First-principles data

Formula & Symmetry & Case & Theory & Remark & ²⁹Si isotropic hyperfine coupling constant [MHz] & ²⁹Si dipolar hyperfine coupling T (A∥ = a_iso + 2T) [MHz] \\
\hline
4H-carborundum & - & Cr incorporated on the Si sublattice (Cr_Si), 4H polytype, charge -2, spin 2, on the quasi-cubic site of Si, about C3v symmetry, nucleus: Si with 4 C at 1.83 to 1.92 Å, 3.09 Å from the atom with the most spin, mean of 3 alike & PBEsol on HSE06 geometries & the isotropic part lacks core polarization & -9.40 & -0.35 \\
zinc-blende SiGe & F-43m & vacancy of Ge, an ordered alloy, charge -1, spin 1/2, about Cs symmetry, nucleus: Si with 4 Ge at 2.40 to 2.43 Å, 4.14 Å from the atom with the most spin & r²SCAN on HSE06 geometries & a lower, rearranged state exists; the state is in doubt; the ground state is unsure; the isotropic part lacks core polarization & -30.3 & -4.80 \\
beta-trisilicon tetranitride & P6_3/m & H-H pair (H_i–H_i), charge -1, spin 1/2, about Cs symmetry, nucleus: Si with 4 N at 1.71 to 1.74 Å, 5.58 Å from the atom with the most spin & HSE06 & this charge is never the stable one; the isotropic part lacks core polarization & -11.2 & -0.60 \\
diamond cubic Si & Fd-3m & Cd on Si's site, charge 0, spin 1, about C3v symmetry, nucleus: Si with 4 Si at 2.36 Å, 5.84 Å from the atom with the most spin, mean of 6 alike & PBEsol on HSE06 geometries & the ground state is unsure; the isotropic part lacks core polarization & -3.09 & -1.16 \\
sinoite (disilicon dinitride oxide) & - & Ge incorporated on the Si sublattice (Ge_Si), charge -1, spin 1/2, about C1 symmetry, nucleus: Si with 1 O at 1.63 Å and 3 N at 1.69 to 1.74 Å, 3.1 Å from the atom with the most spin & DD-PBE0 on HSE06 geometries & this charge is never the stable one; the isotropic part lacks core polarization & -8.82 & -1.10 \\
low quartz (silicon(IV) oxide) & - & F-vacancy pair (F_O–Va_Si), charge -2, spin 1/2, about C1 symmetry, nucleus: Si with 4 O at 1.58 to 1.66 Å, 3.54 Å from the atom with the most spin & PBEsol on HSE06 geometries & HSE06, which gave the structure, may spread the hole too far; the isotropic part lacks core polarization & -8.32 & -4.72 \\